CHCHCHCHCHCH* dissociation to 2 CHCHCH* on Cu(111) / rev-vdW-DF2 (remark: not checked against measurements) / reaction energy (each species adsorbed separately) 1.24 eV
elemental silicon-I, complex of the nitrogen interstitial and the carbon interstitial, charge 0, spin 1/2, about Cs symmetry, nucleus: C with 3 Si at 1.79 to 1.84 Å, part of the defect and with the most spin / HSE06 / isotropic ¹³C hyperfine coupling a 51.0 MHz / axial ¹³C hyperfine coupling b (A∥ = a + 2b) 49.1 MHz / net spin on the atom (in its Voronoi cell) 0.566 electrons / net s spin on the atom (in its PAW sphere) 0.017 electrons / net p spin on the atom (in its PAW sphere) 0.279 electrons